First-principles data

Calculations on C9H8BrNO [P-1] (at 2 GPa) with rVV10 (remark: without LO-TO splitting) yield an ω_max(Γ) of 3151 cm^-1. Calculations on In2Sn [No. 225] (with the lattice vectors of In2Ge) with PBEsol (remark: without LO-TO splitting) yield an ω_max(Γ) of 140 cm^-1. Calculations on ZrIr2Au [No. 123] with PBEsol (remark: without LO-TO splitting) yield an ω_max(Γ) of 199 cm^-1. With MACE-MPA-0 (machine-learned potential), we obtain for γ-TiAl (ε_[110] = +2.25%, uniaxial) (remark: without LO-TO splitting) an ω_max(Γ) of 277 cm^-1. With PET-OMat-S (machine-learned potential), we obtain for NbPd2CoSi4 [No. 6] (remark: without LO-TO splitting) an ω_max(Γ) of 434 cm^-1. Calculations on ordered Al4.5In1.5N [No. 164] with PET-MAD-S 1.6 (machine-learned potential) (remark: without LO-TO splitting) yield an ω_max(Γ) of 785 cm^-1. Calculations on Ag2ZnSnS4 [P-42c] with MACE-MPA-0 (machine-learned potential) (remark: without LO-TO splitting) yield an ω_max(Γ) of 330 cm^-1. With PET-OMAD-S (machine-learned potential), we obtain for ZnBe2S2Se [No. 21] (remark: without LO-TO splitting) an ω_max(Γ) of 591 cm^-1. With SevenNet-l3i5 (machine-learned potential), we obtain for TiTaO4 [No. 119] (remark: without LO-TO splitting) an ω_max(Γ) of 519 cm^-1. With r2SCAN, we obtain for ordered NiSi0.5Ge0.5 [No. 225] (P = 8 GPa) (remark: without LO-TO splitting) an ω_max(Γ) of 252 cm^-1. Calculations on LaCuAuGa2 [I-4m2] with PBEsol (remark: without LO-TO splitting) yield an ω_max(Γ) of 220 cm^-1. With MACE-MPA-0 (machine-learned potential), we obtain for TiWCo4Ag2 [No. 115] (remark: without LO-TO splitting) an ω_max(Γ) of 253 cm^-1.